| Compound | Space group | System | Method | Remark | CBM effective mass [mₑ] |
|---|---|---|---|---|---|
| AlBN₂ | P3m1, No. 156 | at 16 GPa | AM05 | - | 0.48 |
| HfO₆Si₂ | C222, No. 21 | -2.4% biaxial strain in the (100) plane, other dimensions held | PBEsol | - | 0.56 |
| thorium titanate | C2/c, No. 15 | - | PBEsol | - | 2.74 |
| Cl₅Cs₃Zn | I4/mcm, No. 140 | +3% uniaxial strain along [110], other dimensions held | PBEsol | - | 0.42 |
| CdSe₃Zn₂ | P3m1, No. 156 | - | PBE | - | 0.07 |
| WMoS2Se2 | Pm | - | GFN1-xTB (tight binding) | doubtful: it relaxed to a cell whose proportions differ from the given one's by over 8% | 0.86 |
| BaO₆SnSrTi | P4₂/mmc, No. 131 | - | PBE | doubtful | 0.49 |
| As₂GaY | P3m1, No. 156 | - | PBE | doubtful: the gap is so narrow that the bands may be inverted | 0.05 |